DFT results

Na2KPS4 [I-42m] by SG4 => effective mass of electrons 0.71 m0